DFT results

* RbNaHI (space group P4mm): PBE lattice parameter along the a axis 4.342 Å, cell parameter along the c axis 7.457 Å, theoretical density 2.792 g/cm3, average distance from each atom to its closest neighbor 2.685 Å, shortest H nearest-neighbour distance 2.197 Å, longest H bond length in the first coordination shell 2.197 Å
* Ir<sub>2</sub>PtNiSi<sub>4</sub> (space group Amm2), (010) biaxial strain, ε = -3.6%: PBEsol lattice parameter along the a axis 3.438 Å, unit cell dimension b 6.377 Å, cell parameter along the c axis 9.643 Å, theoretical density 11.79 g/cm3, average distance from each atom to its closest neighbor 2.361 Å, shortest Ir nearest-neighbour distance 2.399 Å
* FeSi-type ruthenium monosilicide (space group P2<sub>1</sub>3), at 4.5 GPa: PBE lattice parameter along the a axis 4.703 Å, theoretical density 8.245 g/cm3, average distance from each atom to its closest neighbor 2.384 Å, shortest Ru nearest-neighbour distance 2.384 Å, longest Ru bond length in the first coordination shell 2.881 Å, volumetric change -2.050 %; vs measured: RuSi (FeSi type, P213) at ambient pressure: a = 4.703 Å, density = 8.25 g/cm³
* InCu7O4 (space group C2/m), +1% uniaxial strain along [001]: PBE lattice parameter along the a axis 6.382 Å, unit cell dimension b 6.033 Å, cell parameter along the c axis 9.310 Å, theoretical density 5.859 g/cm3, average distance from each atom to its closest neighbor 1.910 Å, shortest In nearest-neighbour distance 2.550 Å
* TiSnS<sub>3</sub>Se (space group P3m1), (0001) biaxial strain, ε = +1.6%: PBE+D3(BJ) lattice parameter along the a axis 3.615 Å, cell parameter along the c axis 11.43 Å, theoretical density 4.385 g/cm3, average distance from each atom to its closest neighbor 2.530 Å, shortest Se nearest-neighbour distance 2.601 Å, longest Se bond length in the first coordination shell 2.601 Å
* ordered Cr<sub>3</sub>P<sub>0.5</sub>As<sub>1.5</sub> (space group Cmc2<sub>1</sub>): PBE lattice parameter along the a axis 3.511 Å, unit cell dimension b 12.89 Å, cell parameter along the c axis 12.43 Å
* ScGaAlInO<sub>6</sub> (space group R3), +0.75% uniaxial strain parallel to [0001]: LDA lattice parameter along the a axis 5.105 Å, cell parameter along the c axis 13.70 Å, theoretical density 5.679 g/cm3, average distance from each atom to its closest neighbor 1.947 Å, shortest O nearest-neighbour distance 1.901 Å, longest O bond length in the first coordination shell 2.266 Å
* cubic niobium-tin, at 9 GPa: PBEsol lattice parameter along the a axis 5.178 Å, theoretical density 9.509 g/cm3, average distance from each atom to its closest neighbor 2.665 Å, shortest Sn nearest-neighbour distance 2.894 Å, longest Sn bond length in the first coordination shell 2.894 Å, volumetric change -4.561 %; vs measured: Nb3Sn (Cr3Si type, Pm-3n) at ambient pressure: density = 8.92 g/cm³ (from X-ray cell, X-ray density); Nb3Sn (cubic, Pm-3n) at ambient pressure: a = 5.291 Å (single crystal, 293 K, X-ray diffraction)
* Nb<sub>2</sub>Ti<sub>3</sub>W<sub>3</sub>N<sub>8</sub> (space group P3m1), (0001) biaxial strain, ε = +2%: r²SCAN lattice parameter along the a axis 2.951 Å, cell parameter along the c axis 22.33 Å, theoretical density 9.796 g/cm3, average distance from each atom to its closest neighbor 2.178 Å, shortest W nearest-neighbour distance 2.151 Å, longest W bond length in the first coordination shell 2.204 Å
* Si<sub>7</sub>Ge<sub>3</sub>Sn<sub>4</sub> (space group R3m), at 1.5 GPa: r²SCAN lattice parameter along the a axis 4.058 Å, cell parameter along the c axis 70.66 Å, theoretical density 4.397 g/cm3, average distance from each atom to its closest neighbor 2.455 Å, shortest Si nearest-neighbour distance 2.349 Å, longest Si bond length in the first coordination shell 2.572 Å
* ordered W<sub>0.5</sub>Mo<sub>0.5</sub>O<sub>3</sub> (space group P2<sub>1</sub>/m): PBE lattice parameter along the a axis 6.707 Å, unit cell dimension b 5.329 Å, cell parameter along the c axis 6.707 Å, theoretical density 5.394 g/cm3, average distance from each atom to its closest neighbor 1.822 Å, lattice angle β of the conventional cell 105.2 degrees
* GaAlPAs (space group Pmm2), (001) biaxial strain, ε = +0.5%: PBEsol lattice parameter along the a axis 3.956 Å, unit cell dimension b 3.957 Å, cell parameter along the c axis 16.57 Å, theoretical density 3.890 g/cm3, average distance from each atom to its closest neighbor 2.403 Å, shortest P nearest-neighbour distance 2.384 Å